DFT results

We ran r2SCAN+rVV10 on Fm-3m Co2MnSi(111) on Fm-3m PtSn2(111) and found that its work of separation is 2.86 J/m², its shortest distance across is 2.49 Å and its contact potential is -0.377 eV.
When the interface between Pb(001) and anatase-type TiO2(001) is calculated with r2SCAN+rVV10 (remark: this method failed a lab check: a work of adhesion's change between two substrates), the work of separation is 0.550 J/m², the work of adhesion (at most twice the metal's surface energy) is 0.547 J/m² and the contact angle is 80.0 degrees.